Relaxed structures from a DFT study of interstitial Na at the perfect basal screw dislocation in ZnO (P63mc)

They can include metastable forms and reference structures, such as a clean host or a free molecule. Learned potentials proposed many of the starting structures, and made any amorphous part.

The defect in the dipole's cell (NaO288Zn288, charge +3), relaxed in r2SCAN:
577
Lattice="16.8602 -15.5683 1.6174 16.7856 15.5684 -1.618 0 0 12.941" pbc="T T T"
O 23.577 7.457 -0.671
Zn 10.5 8.051 -0.632
O 12.361 7.452 -0.461
Zn 21.723 8.098 -0.474
O 21.724 10.08 -0.463
Zn 12.377 10.679 -0.473
O 21.692 4.933 -0.373
Zn 12.367 5.475 -0.392
O 17.976 7.478 -0.381
Zn 16.107 8.088 -0.376
O 16.113 10.063 -0.379
Zn 17.977 10.695 -0.375
O 16.109 4.872 -0.298
Zn 17.974 5.504 -0.294
O 17.975 12.669 -0.296
Zn 16.109 13.287 -0.285
O 12.336 2.275 -0.184
Zn 21.643 2.967 -0.179
O 17.96 2.282 -0.127
Zn 16.094 2.901 -0.123
O 16.14 -0.309 0.133
Zn 18.007 0.317 0.127
O 21.764 -0.305 0.199
Zn 12.382 0.314 0.196
O 3.925 2.281 0.206
Zn 30.098 2.901 0.181
O 18.001 -2.903 0.301
Zn 16.131 -2.281 0.297
Zn 23.582 0.422 0.32
O 12.384 -2.905 0.382
Zn 21.714 -2.264 0.427
O 10.536 -0.301 0.414
O 26.317 2.319 0.381
Zn 7.71 2.863 0.459
Zn 10.528 -2.266 0.582
O 7.709 4.846 0.586
Zn 26.377 5.491 0.621
O 10.524 -5.494 0.679
Zn 23.511 -5.059 0.826
O 23.511 -3.029 0.769
Zn 24.514 8.089 0.946
O 27.374 -5.531 0.968
Zn 6.797 -4.856 0.972
O 6.793 -2.875 1.013
Zn 27.325 -2.262 0.997
Zn 9.554 5.442 1.017
O 9.559 7.424 0.978
O 24.543 4.893 1.061
O 20.774 7.502 1.147
O 13.307 10.058 1.139
O 29.184 -2.914 1.217
Zn 4.93 -2.273 1.227
O 27.342 -0.299 1.153
Zn 24.535 2.918 1.208
O 13.306 4.864 1.226
O 15.167 7.467 1.239
Zn 13.301 8.081 1.155
Zn 18.905 8.106 1.238
O 18.915 10.081 1.241
Zn 15.172 10.685 1.235
Zn 20.783 10.697 1.154
Zn 6.779 0.35 1.294
O 9.485 2.248 1.252
O 18.906 4.887 1.327
Zn 15.171 5.492 1.318
Zn 20.766 5.531 1.256
O 15.147 12.66 1.315
Zn 18.91 13.29 1.323
O 4.936 -0.299 1.436
Zn 29.194 0.312 1.408
O 20.735 2.284 1.438
Zn 13.288 2.897 1.437
O 32.953 -0.311 1.481
Zn 1.176 0.313 1.495
O 15.153 2.277 1.494
Zn 18.88 2.916 1.499
O 15.177 -13.293 1.743
Zn 15.196 0.311 1.748
Zn 18.922 -12.667 1.752
O 13.332 -0.311 1.817
O 18.944 -0.307 1.751
Zn 20.807 0.336 1.808
O 29.157 2.267 1.804
Zn 4.87 2.896 1.83
O 18.93 -10.696 1.919
Zn 15.194 -10.074 1.923
O 15.19 -2.903 1.915
Zn 18.912 -2.276 1.929
O 13.329 -10.701 2.015
Zn 20.795 -10.087 2.013
O 15.188 -8.099 2.001
Zn 18.922 -7.483 2.011
O 18.912 -5.507 2.008
Zn 15.189 -4.878 2.004
O 20.772 -2.91 2.031
Zn 13.322 -2.281 1.996
O 24.598 -0.278 1.983
Zn 9.548 0.333 2.022
Zn 27.315 2.918 2.001
O 20.787 -8.112 2.117
Zn 13.324 -7.471 2.088
O 13.324 -5.496 2.102
Zn 20.767 -4.882 2.104
O 6.708 2.251 2.051
O 9.574 -2.889 2.205
Zn 24.556 -2.232 2.246
O 27.33 4.874 2.243
Zn 6.749 5.44 2.218
O 9.585 -8.097 2.275
Zn 24.565 -7.552 2.326
O 24.585 -5.569 2.333
Zn 9.585 -4.868 2.295
O 7.733 -5.494 2.587
Zn 26.42 -4.878 2.574
O 26.39 -2.9 2.62
Zn 7.745 -2.247 2.637
O 10.512 4.841 2.631
O 23.575 7.478 2.571
Zn 10.494 8.075 2.591
Zn 23.578 5.5 2.668
O 3.991 -2.892 2.843
Zn 30.137 -2.29 2.846
Zn 26.362 0.342 2.801
O 23.527 2.255 2.836
Zn 12.366 5.485 2.842
O 12.357 7.461 2.77
Zn 21.719 8.11 2.764
O 16.11 10.068 2.848
O 21.724 10.088 2.773
Zn 12.364 10.674 2.756
O 7.792 -0.274 2.87
Zn 10.486 2.881 2.876
O 16.106 4.873 2.936
O 21.714 4.893 2.862
Zn 17.97 5.505 2.945
O 17.972 7.479 2.855
Zn 16.103 8.092 2.857
Zn 17.976 10.695 2.859
O 17.963 12.671 2.934
Zn 16.091 13.284 2.934
O 30.145 -0.321 3.017
Zn 21.695 2.922 3.041
O 2.122 -0.307 3.11
Zn 3.986 0.326 3.063
Zn 32.008 0.308 3.101
O 12.341 2.267 3.053
O 17.953 2.281 3.118
Zn 16.09 2.903 3.115
O 17.986 -13.291 3.369
Zn 16.12 -12.669 3.362
O 16.135 -0.309 3.37
O 21.758 -0.314 3.428
Zn 12.384 0.309 3.432
Zn 18.003 0.317 3.367
O 3.925 2.276 3.446
Zn 30.106 2.903 3.418
O 16.128 -10.698 3.54
Zn 17.993 -10.075 3.537
O 17.98 -2.905 3.546
Zn 16.115 -2.28 3.536
O 21.742 -10.701 3.624
Zn 12.4 -10.066 3.635
O 17.986 -8.101 3.627
Zn 16.12 -7.477 3.62
O 16.117 -5.502 3.626
Zn 17.981 -4.879 3.624
O 12.387 -2.906 3.619
Zn 21.734 -2.286 3.632
O 10.538 -0.305 3.648
Zn 23.596 0.358 3.566
O 26.307 2.242 3.607
O 12.385 -8.092 3.706
Zn 21.744 -7.492 3.721
O 21.753 -5.509 3.698
Zn 12.386 -4.88 3.718
Zn 7.714 2.851 3.699
O 23.597 -2.903 3.844
Zn 10.53 -2.268 3.817
O 7.716 4.83 3.828
O 23.595 -8.147 3.925
Zn 10.521 -7.474 3.895
O 10.524 -5.494 3.917
Zn 23.61 -4.877 3.911
Zn 26.365 5.486 3.855
O 27.361 -5.513 4.18
Zn 6.8 -4.856 4.205
O 6.795 -2.874 4.248
Zn 9.552 5.456 4.245
O 9.548 7.437 4.204
Zn 24.517 8.104 4.186
Zn 27.349 -2.28 4.257
O 24.535 4.848 4.282
O 27.357 -0.316 4.4
Zn 24.534 2.872 4.416
O 20.777 7.486 4.378
Zn 13.302 8.082 4.386
O 13.308 10.058 4.366
Zn 20.783 10.703 4.391
O 29.202 -2.919 4.463
Zn 4.933 -2.273 4.462
Zn 6.78 0.35 4.532
O 9.487 2.237 4.491
O 13.306 4.864 4.458
Zn 20.776 5.512 4.481
O 15.168 7.467 4.473
Zn 18.911 8.101 4.471
O 18.918 10.077 4.471
Zn 15.173 10.684 4.467
Zn 18.91 13.295 4.548
Zn 29.202 0.31 4.64
O 18.912 4.882 4.558
Zn 15.17 5.492 4.553
O 15.157 12.659 4.552
O 4.937 -0.299 4.674
O 32.956 -0.314 4.715
Zn 1.176 0.314 4.729
O 15.151 2.276 4.732
O 20.758 2.278 4.664
Zn 13.287 2.897 4.672
Zn 18.9 2.91 4.728
O 15.182 -13.295 4.981
Zn 18.925 -12.665 4.987
O 18.951 -0.31 4.986
Zn 15.194 0.31 4.986
Zn 20.815 0.329 5.038
O 29.156 2.266 5.037
O 13.331 -0.312 5.055
Zn 4.872 2.905 5.064
O 18.934 -10.693 5.154
Zn 15.196 -10.073 5.159
Zn 20.798 -10.075 5.237
O 15.187 -8.098 5.239
Zn 18.926 -7.481 5.239
O 18.929 -5.504 5.235
Zn 15.186 -4.879 5.243
O 15.188 -2.904 5.159
O 20.784 -2.915 5.244
Zn 13.321 -2.281 5.236
Zn 18.921 -2.281 5.155
O 24.612 -0.285 5.233
Zn 27.308 2.903 5.217
O 13.332 -10.699 5.253
O 20.792 -8.101 5.333
Zn 13.323 -7.474 5.324
O 13.322 -5.498 5.339
Zn 20.795 -4.892 5.311
Zn 9.549 0.327 5.258
O 6.707 2.253 5.293
O 9.576 -2.883 5.442
Zn 24.569 -2.254 5.415
Zn 6.754 5.456 5.443
O 9.58 -8.103 5.512
Zn 24.555 -7.518 5.525
O 24.573 -5.536 5.496
Zn 9.587 -4.86 5.532
O 27.324 4.859 5.47
O 7.735 -5.484 5.825
Zn 26.416 -4.881 5.794
O 23.577 7.47 5.8
Zn 10.497 8.075 5.81
O 26.39 -2.898 5.886
Zn 7.744 -2.247 5.873
O 10.508 4.843 5.863
Zn 23.58 5.492 5.89
Zn 26.379 0.345 6.018
O 12.356 7.456 6
Zn 21.72 8.106 5.993
O 21.723 10.085 6.006
Zn 12.37 10.674 5.983
O 3.991 -2.889 6.077
Zn 30.149 -2.291 6.08
O 7.792 -0.274 6.106
O 23.537 2.238 6.061
Zn 10.484 2.882 6.11
O 21.718 4.884 6.096
Zn 12.363 5.48 6.073
O 17.978 7.476 6.087
Zn 16.11 8.088 6.088
O 16.121 10.063 6.074
Zn 17.984 10.695 6.089
O 16.11 4.87 6.168
Zn 17.975 5.501 6.175
O 17.98 12.67 6.165
Zn 16.116 13.288 6.157
O 2.123 -0.302 6.344
O 30.155 -0.322 6.252
Zn 3.986 0.334 6.298
Zn 32.017 0.31 6.334
O 12.34 2.27 6.288
O 17.962 2.279 6.346
Zn 16.097 2.9 6.347
Zn 21.706 2.913 6.275
O 17.989 -13.29 6.604
Zn 16.124 -12.666 6.596
O 16.137 -0.312 6.604
Zn 18.003 0.314 6.598
Zn 30.11 2.909 6.647
O 21.768 -0.312 6.667
Zn 12.385 0.312 6.67
O 3.928 2.285 6.683
O 16.132 -10.696 6.775
Zn 17.997 -10.072 6.771
Zn 17.992 -4.88 6.85
O 18 -2.904 6.784
Zn 16.13 -2.283 6.773
Zn 23.615 0.341 6.817
O 26.315 2.242 6.845
O 21.745 -10.69 6.853
Zn 12.393 -10.069 6.868
O 12.382 -8.094 6.941
O 17.991 -8.097 6.859
Zn 16.124 -7.475 6.853
Zn 21.736 -7.505 6.949
O 16.125 -5.499 6.859
O 21.731 -5.523 6.935
O 12.385 -2.903 6.858
Zn 21.704 -2.281 6.853
O 10.538 -0.299 6.889
Zn 7.71 2.87 6.937
Zn 12.386 -4.877 6.955
O 23.56 -2.951 6.987
O 23.601 -8.127 7.145
Zn 10.522 -7.468 7.127
Zn 23.592 -4.935 7.077
Zn 10.529 -2.264 7.057
O 7.709 4.852 7.067
Zn 26.369 5.503 7.079
O 10.524 -5.49 7.151
O 27.365 -5.511 7.405
Zn 6.797 -4.852 7.444
O 9.552 7.442 7.43
Zn 24.511 8.097 7.422
O 6.792 -2.872 7.485
Zn 27.363 -2.263 7.5
O 24.54 4.868 7.507
Zn 9.553 5.457 7.477
O 27.372 -0.299 7.628
Zn 24.546 2.9 7.626
O 20.779 7.49 7.609
Zn 13.312 8.061 7.609
O 13.33 10.038 7.579
Zn 20.783 10.7 7.626
O 29.211 -2.917 7.708
Zn 4.929 -2.268 7.698
O 9.486 2.253 7.73
O 13.307 4.866 7.693
Zn 20.777 5.518 7.707
O 15.178 7.46 7.706
Zn 18.912 8.101 7.705
O 18.916 10.078 7.709
Zn 15.192 10.678 7.694
Zn 6.78 0.356 7.765
O 18.914 4.883 7.792
Zn 15.175 5.485 7.786
O 15.201 12.651 7.778
Zn 18.91 13.293 7.788
O 4.937 -0.295 7.908
Zn 29.226 0.318 7.872
O 20.758 2.281 7.897
Zn 13.29 2.897 7.906
O 32.954 -0.311 7.954
Zn 1.177 0.315 7.966
O 15.154 2.277 7.964
Zn 18.898 2.912 7.96
O 15.184 -13.293 8.214
Zn 18.925 -12.664 8.223
O 18.945 -0.315 8.219
Zn 15.198 0.31 8.221
O 13.334 -0.309 8.292
Zn 20.8 0.332 8.264
O 29.164 2.272 8.269
Zn 4.876 2.916 8.3
O 18.934 -10.692 8.39
Zn 15.197 -10.07 8.392
O 15.194 -2.903 8.393
Zn 18.943 -2.285 8.398
Zn 27.333 2.959 8.429
O 13.332 -10.695 8.486
Zn 20.799 -10.08 8.47
O 15.189 -8.095 8.472
Zn 18.925 -7.479 8.474
O 18.925 -5.501 8.471
Zn 15.192 -4.877 8.477
Zn 20.784 -4.883 8.541
O 20.821 -2.906 8.501
Zn 24.534 -2.369 8.502
Zn 13.326 -2.279 8.472
O 24.621 -0.35 8.519
Zn 9.548 0.339 8.496
O 6.708 2.258 8.527
O 20.792 -8.105 8.567
Zn 13.325 -7.47 8.555
O 13.326 -5.495 8.572
O 9.581 -8.091 8.743
Zn 24.564 -7.521 8.743
O 24.577 -5.523 8.699
O 9.573 -2.886 8.677
O 27.33 4.897 8.698
Zn 6.758 5.493 8.685
Zn 9.584 -4.864 8.768
Zn 26.43 -4.881 9.015
O 23.578 7.458 9.037
Zn 10.505 8.051 9.035
O 7.731 -5.489 9.06
O 26.393 -2.892 9.13
Zn 7.743 -2.243 9.108
O 10.506 4.867 9.105
Zn 23.591 5.472 9.139
Zn 26.45 0.476 9.192
O 12.367 7.462 9.239
Zn 21.725 8.101 9.227
O 21.724 10.082 9.241
Zn 12.428 10.606 9.214
O 3.991 -2.891 9.312
Zn 30.214 -2.285 9.288
O 7.791 -0.271 9.34
O 23.536 2.325 9.267
Zn 10.484 2.9 9.348
O 21.711 4.911 9.331
Zn 12.371 5.481 9.312
O 17.977 7.478 9.322
Zn 16.108 8.087 9.325
O 16.112 10.063 9.32
Zn 17.979 10.694 9.327
O 16.111 4.869 9.404
Zn 17.975 5.503 9.408
O 17.979 12.669 9.405
Zn 16.11 13.281 9.41
O 30.147 -0.324 9.498
Zn 3.986 0.337 9.532
O 12.336 2.276 9.522
Zn 21.685 2.949 9.507
O 2.123 -0.303 9.58
Zn 32.013 0.31 9.576
O 17.963 2.277 9.578
Zn 16.098 2.898 9.581
O 17.987 -13.289 9.839
Zn 16.121 -12.666 9.833
O 16.142 -0.31 9.841
Zn 18.01 0.313 9.837
O 21.749 -0.309 9.893
Zn 12.382 0.316 9.903
O 3.928 2.29 9.914
Zn 30.104 2.901 9.893
O 16.13 -10.695 10.01
Zn 17.995 -10.071 10.006
O 18.007 -2.903 10.017
Zn 16.135 -2.282 10.007
Zn 23.531 0.474 9.98
O 26.338 2.28 10.048
O 21.756 -10.675 10.09
Zn 12.407 -10.056 10.106
O 17.991 -8.096 10.093
Zn 16.123 -7.475 10.089
O 16.127 -5.498 10.095
Zn 17.993 -4.879 10.089
O 12.385 -2.904 10.09
Zn 21.774 -2.276 10.113
O 10.537 -0.299 10.122
O 12.387 -8.084 10.176
Zn 21.723 -7.514 10.185
O 21.71 -5.527 10.169
Zn 12.386 -4.878 10.188
Zn 7.711 2.878 10.168
Zn 23.557 -4.98 10.25
O 23.654 -2.945 10.302
Zn 10.529 -2.264 10.29
O 7.712 4.863 10.296
Zn 26.358 5.487 10.323
O 23.613 -8.072 10.392
Zn 10.521 -7.473 10.366
O 10.524 -5.493 10.386
O 27.391 -5.522 10.619
Na 25.35 -1.437 10.63
Zn 6.797 -4.853 10.678
O 6.792 -2.873 10.719
Zn 27.584 -2.38 10.722
Zn 9.545 5.491 10.716
O 9.535 7.492 10.67
Zn 24.511 8.094 10.656
O 24.54 4.83 10.755
O 20.774 7.504 10.845
O 29.359 -2.985 10.937
Zn 4.929 -2.27 10.933
O 27.339 -0.385 10.852
Zn 24.529 2.832 10.933
O 13.309 4.866 10.93
Zn 20.765 5.534 10.944
O 15.177 7.461 10.944
Zn 13.31 8.061 10.867
Zn 18.906 8.106 10.942
O 13.317 10.037 10.86
O 18.913 10.082 10.946
Zn 15.183 10.675 10.943
Zn 20.783 10.695 10.861
Zn 6.779 0.358 10.997
O 9.483 2.251 10.959
O 18.907 4.885 11.027
Zn 15.178 5.486 11.023
O 15.19 12.649 11.033
Zn 18.91 13.289 11.027
O 4.936 -0.296 11.141
Zn 29.176 0.299 11.117
O 20.757 2.287 11.128
Zn 13.29 2.898 11.142
O 32.953 -0.316 11.19
Zn 1.175 0.31 11.202
O 15.154 2.277 11.199
Zn 18.894 2.913 11.194
O 15.181 -13.294 11.451
Zn 18.922 -12.667 11.458
O 13.332 -0.308 11.524
O 18.956 -0.311 11.458
Zn 15.196 0.31 11.454
Zn 20.815 0.34 11.513
O 29.146 2.255 11.506
Zn 4.873 2.913 11.536
O 18.93 -10.695 11.624
Zn 15.197 -10.072 11.628
O 15.193 -2.901 11.623
Zn 18.952 -2.283 11.629
O 13.332 -10.701 11.723
Zn 20.794 -10.089 11.707
O 15.19 -8.097 11.707
Zn 18.921 -7.477 11.711
O 18.929 -5.5 11.709
Zn 15.192 -4.876 11.711
O 20.831 -2.908 11.726
Zn 13.324 -2.279 11.704
O 24.602 0.179 11.657
Zn 9.546 0.336 11.728
Zn 27.312 2.936 11.685
O 20.785 -8.113 11.801
Zn 13.327 -7.467 11.793
O 13.326 -5.493 11.807
Zn 20.791 -4.885 11.795
O 6.707 2.259 11.755
O 9.572 -2.886 11.911
O 27.331 4.885 11.936
Zn 6.755 5.481 11.917
O 9.578 -8.101 11.98
Zn 24.546 -7.455 12.007
O 24.535 -5.381 12.006
Zn 9.583 -4.864 12.002
Zn 24.444 -3.191 12.089
O 7.732 -5.492 12.294
Zn 26.524 -4.975 12.27
O 26.393 -2.941 12.267
Zn 7.743 -2.244 12.342
O 10.504 4.86 12.325
Zn 23.58 5.465 12.365
O 3.992 -2.894 12.548
Zn 26.366 0.435 12.53
Zn 30.2 -2.286 12.592
O 7.79 -0.271 12.573
O 23.478 2.395 12.596
Zn 10.483 2.894 12.575
O 30.144 -0.321 12.725
O 2.122 -0.307 12.816
Zn 3.985 0.33 12.767
Zn 32.009 0.312 12.807
O 17.986 -13.293 13.075
Zn 16.122 -12.666 13.069
O 16.13 -10.696 13.246
Zn 17.995 -10.072 13.242
O 21.749 -10.677 13.33
Zn 12.402 -10.058 13.339
O 17.992 -8.097 13.331
Zn 16.124 -7.476 13.326
O 16.124 -5.499 13.33
Zn 17.991 -4.879 13.325
O 12.387 -8.086 13.409
Zn 21.708 -7.538 13.427
O 21.684 -5.555 13.421
Zn 12.385 -4.879 13.423
O 23.606 -8.085 13.617
Zn 10.521 -7.474 13.597
